DFT results

According to r2SCAN, tetragonal V2ZnO4 (remark: not the ground state; doubtful: the cell's symmetry or starting geometry may have kept it from a lower structure) has a DOS within ~0.4 eV of EF of 0.510 states/eV per atom.
At the HSE06 level, L1₁-ordered CuPt shows a DOS within ~0.4 eV of EF of 0.302 states/eV per atom.
According to r2SCAN-L, InIr4Sr2Sb3 (P-4m2) has a DOS within ~0.4 eV of EF of 0.567 states/eV per atom.
According to BEEF-vdW, PtSnS2Te2 (Imm2) has a DOS within ~0.4 eV of EF of 0.228 states/eV per atom.
According to BLYP, an Ag atom occupying a Mo lattice site in WC-type MoC (1 in 18) has a DOS within ~0.4 eV of EF of 0.309 states/eV per atom.
At the rMS-RPBEl level, cubic V3Si shows a DOS within ~0.4 eV of EF of 1.220 states/eV per atom.
At the HSE06 level, FeRhS4 (P21/c) shows a DOS within ~0.4 eV of EF of 0.477 states/eV per atom.
According to PBEsol, Ga2Ir4TiHf (Cmmm) has a DOS within ~0.4 eV of EF of 0.264 states/eV per atom, a Hill shear modulus of 104.7 GPa, an E_Hill of 275.0 GPa, an ω_max(Γ) of the simulation cell of 285.0 cm^-1, an E_mix (ref. TiIr2Ga and HfIr2Ga, both I4/mmm) of 8.882 meV per atom and a Poisson's ratio νH in the Hill approximation of 0.314.